amorphous In-Ga oxide (In:Ga = 3:1), In atom (with a share of the trapped electrons; neighbours O at 2.08, 2.12, 2.17, 2.26 and 2.28 Å; nearest metal In at 2.71 Å; 2.68 Å from the defect) at interstitial H (charge -1; as a hydroxyl; nearest metals In at 2.4 Å, Ga at 2.6 Å, In at 2.6 Å, In at 2.7 Å and In at 2.8 Å) / DFT (r2SCAN) (remark: not checked against measurements; a learned potential made the glass; it may ionize in a larger cell; metals trap two of the electrons, and in HSE06 such forms are almost never as stable as charge +1; without the cell's charged background, about 0.2 eV higher per unit of positive charge; with the core hole its sign may differ) / initial-state ΔBE(In 1s) vs. the In mean in the defect-free film: -0.22 eV / initial-state In 1s core-level shift (CLS) from the same atom's binding energy in the pristine structure: 0.14 eV